First-principles data

Crystal  Space group  Functional  Remark  Magnetic moment [μB/atom]
C1 Zr2  P3̄m1, trigonal  r2SCAN  -  0.0
NaY2S3  C2/m  r2SCAN  -  0.0
Ag1 As2 In3 Te2  P4̄m2, tetragonal  r2SCAN+rVV10  -  0.0
B1 C2 P1 Si2  Cmc2₁, orthorhombic  r2SCAN  -  0.0
NaLa4AgO8  Pmna  r2SCAN  -  0.0
TlTe2  I4/mcm  r2SCAN  -  0.0
Co2AlGe  Fm-3m  r2SCAN  -  0.3
As1 Ni1 Sc2  Pmc2₁, orthorhombic  r2SCAN  -  0.0
Fe6 Ga1 Te2  Cmcm, orthorhombic  r2SCAN  the magnetic order is undecided  1.8
Pb2Bi23MnThTeSe18S3  P1  r2SCAN+rVV10  the magnetic order is undecided  0.1
Cl8 Gd1 H32 Mg1 N16 Zn2  C2/m, monoclinic  r2SCAN+rVV10  -  0.0
Hf1 N3 Sm2  P2₁/m, monoclinic  r2SCAN  4f moments left out  0.0
Cd1 Hg2 S4 Zn1  I4̄2m, tetragonal  r2SCAN+rVV10  -  0.0
As1 B17 N18  P3m1, trigonal  HSE06+D3  -  0.0
Ni1 Pt3 Si4  Pm, monoclinic  r2SCAN  -  0.0
Cu6Ge5O14(CO4)  P-1  r2SCAN+U  -  0.0